Simulation summary

DFT-HSE06 run on regular Si-Si bond with added H near the SiO₂/Si(001) interface (model 2), Si side of interface 1, d = 1.9 Å (remark: one site in one model; not checked against measurements) finished: passivation reaction energy referenced to molecular H₂ (EF at Si mid-gap, negative = exothermic) = 0.70 eV
HSE06 on r2SCAN+rVV10 geometries run on 1L-WS₂ on polar 1L-Ga₂S₃ (α-In₂Se₃ type), 2×2 top layer, 30° interlayer rotation, √3×√3 polar bottom layer strained to fit, its intrinsic dipole pointing away from WS₂ above its sixfold side (remark: not checked against measurements) finished: VB offset (positive when the WS₂ edge lies above the polar layer's) = 1.490 eV, E_VBM(WS₂) − E_vac(below the polar layer) = -4.544 eV, CB offset of WS₂ measured from the polar layer's CB edge = 1.203 eV, WS₂ CB edge vs. vacuum below the polar layer = -2.215 eV
rev-vdW-DF2 run on COH(ads) on W(110) finished: closest C(ads)–W(surf) contact = 2.10 Å, C–O bond length in the adsorbate = 1.37 Å, O–H bond length in the adsorbate = 0.98 Å
PBEsol ΔSCF on r2SCAN+rVV10 geometries run on AlN(0001) with 3/4 ML of F (1 ML = one per top-layer Al atom), surface Al atom (bonded to F and 3 N; 1.8 Å below the surface's top heavy atom; one of 6 alike) (remark: its lab check passed, but had no case like this; the slab has an unscreened polarization field; its calibration, in a metal, may not carry over) finished: Al 2p3/2 core-electron binding energy (CEBE) relative to vacuum after calibration to a single measured line = 80.48 eV
ωB97M-V//ωB97X-D3(BJ) run on gas-phase reaction e + ZrBr₃ → ZrBr₂ + Br⁺ + 2e (remark: not checked against measurements) finished: thermochemical onset at 0 K = 16.19 eV
r2SCAN-D4/SMD//B3LYP-D4 run on aqueous cleavage of the Si-Si bond of SiH3-SiH3 (a cluster model of silicon) by water (helped by HF), direct mechanism with no adduct intermediate, 3 additional explicit waters, etchant concentration 1 mol/L (remark: this method missed its lab check; the change with temperature is unreliable) finished: log10 of the Eyring rate constant per bond (s⁻¹) at 80 °C and 1 M etchant = -8.2
RPBE//rev-vdW-DF2 run on CH₃NCCH₂* → CH₂CNCH₂* + H* step on the Si-terminated IrSi(011) slab (axes b < a < c) finished: ETS − EIS, with the adsorbed reactant as initial state = 1.69 eV, saddle-point energy with respect to the gaseous reactant = 0.06 eV
DFT-r2SCAN run on Ti on Zn's site near the interface of amorphous Al2O3 on amorphous InGaZn4O7, 2.3 Å into the amorphous InGaZn4O7 from interface 1 (remark: one site in one model; shallow levels aren't counted) finished: Fermi-level-independent charge state in the band gap of amorphous InGaZn₄O₇ = 2 e
RPBE//rev-vdW-DF2 run on PtI4 (space group Pbca) (remark: not checked against measurements) finished: enthalpy of formation (from solid Pt and I₂ gas) = -0.11 eV per atom
optB88-vdW//rev-vdW-DF2 run on reaction Ru(CH2CHCHCH2)(PhEt)(g) + 8 H2O(g) → Ru(s) + PhEt(g) + 4 CO2(g) + 11 H2(g), PhEt: ethylbenzene (remark: this method missed its lab check, putting depositions too far uphill) finished: reaction energy (electronic) = 1.88 eV, Gibbs free energy change at 200 °C for gaseous reactants and products each at 1 bar = -3.78 eV, Gibbs free energy change at 300 °C for gaseous reactants and products each at 1 bar = -4.56 eV, Gibbs free energy change at 400 °C for gaseous reactants and products each at 1 bar = -5.36 eV
optB88-vdW on rev-vdW-DF2 geometries run on bare monoclinic HfO2(001), ordered monolayer of the sulfonic acid C12H26O3S (R-SO3H → RSO3* + H*, R = dodecyl, H* on a surface anion), 3.79 molecules per nm², 1 per cell (remark: this kind of calculation missed its lab check; such changes were mostly too negative) finished: ΔΦ (vacuum level shift, no band bending) = -1.29 eV
r2SCAN+rVV10//rev-vdW-DF2 run on CH₂CCCHCHC* + O* → CHCCCHCHC* + OH* on Ir(211) (remark: not checked against measurements) finished: reaction energy E_rxn, non-interacting separate adsorbates = -0.10 eV
PBE0-D3(BJ) run on gas-phase reaction cyclo[CH(CH3)CH2CH2CH2CH2] → cyclo[C(CH3)CH2CH2CH2CH2] + H (remark: not checked against measurements) finished: ΔrH(298 K) = 372.6 kJ mol⁻¹, entropy change of the reaction at 298 K and 1 bar = 131 J/(mol K)
DFT-r2SCAN run on non-crystalline In–Ga–Zn oxide with [In]:[Ga]:[Zn] = 1:2:1, In atom (bonded to 5 O and 1 H; to 5 O without the defect; 2.44 Å from the defect) at interstitial H (charge -1; as H on metal; nearest metals Ga at 1.7 Å, In at 2.1 Å, In at 2.4 Å, Zn at 2.8 Å and In at 3.0 Å) (remark: such values missed their lab check, which had only other elements; a learned potential made the glass; usually not the lowest form at this charge; includes a lasting rearrangement of the glass) finished: C_Q (e²qQ/h) of ¹¹⁵In = 231 MHz, EFG tensor asymmetry = 0.51
optB88-vdW//rev-vdW-DF2 run on reaction Ti(CH3CH(CH3)O)2* + H* → Ti(CH3CH(CH3)O)* + CH3CH(CH3)OH* on Al-terminated γ-TiAl(110) (remark: this method puts whole depositions too far uphill) finished: reaction energy E_rxn, non-interacting separate adsorbates = 2.09 eV
TASK run on vacant O site near the interface of the HfO₂/SiO₂ stack on the (001) face of Si, in HfO₂ (amorphous), distance 3.5 Å to the first SiO₂–HfO₂ boundary, interface 2, site with 3-fold hafnium coordination (remark: one site in one model; one charge is only metastable; the defect moves or rebonds away from this site; a nearby site is lower; a lower state of another sort isn't counted; a lower structure may be missing; the same calculation in HSE06 missed its lab check) finished: (+2/+1) charge transition level above the Si VBM = 2.32 eV